DFT results

- subsurface interstitial H under the Ir(111) surface, 1.7 H atoms/nm², most stable site up to 2.15 Å deep: BEEF-vdW on rescaled rev-vdW-DF2 geometries (remark: the same calculation in rev-vdW-DF2 missed its lab check on pure metals) dissolution energy of hydrogen (reference: 0.5 H₂ gas, negative means exothermic) 1.27 eV, E − E(H on surface) 1.59 eV
- F absorbed interstitially just under the Si-terminated (112) surface of MoSi₂ (tetragonal), 1.2 F atoms/nm², most stable site 2.15 to 4.3 Å deep: rev-vdW-DF2 (remark: this method missed its lab check on pure metals) reaction energy for HF(g) → F(absorbed) + ½ H₂(g) (negative if exothermic) 4.17 eV, E − E(F on surface) 5.93 eV
- atomic fluorine occupying a subsurface interstice of nickel/silicon-terminated NiSi(111), axes b < a < c, 1.3 F atoms/nm², most stable site 2.15 to 4.3 Å deep: RPBE on rescaled rev-vdW-DF2 geometries (remark: the same calculation in rev-vdW-DF2 missed its lab check on pure metals; a host atom moved far off its site) reaction energy for HF(g) → F(absorbed) + ½ H₂(g) (negative if exothermic) 2.71 eV, E − E(F on surface) 4.31 eV